Calculated properties

1. scission of surface-bound Rh(CH₂CHCH₂)₂ into surface-bound Rh(CH₂CHCH₂) and CH₂CHCH₂ on Rh(100): harmonic transition-state theory on optB88-vdW//rev-vdW-DF2 (remark: the same calculation in rev-vdW-DF2 missed its lab check on barriers) log10 of the forward rate constant in s⁻¹ at 200 °C 10.5, log10 of the forward rate constant in s⁻¹ at 300 °C 11.0, log10 of the forward rate constant in s⁻¹ at 400 °C 11.3, lg(k_rev/s⁻¹) at 300 °C, site-normalised, unit coverages 9.3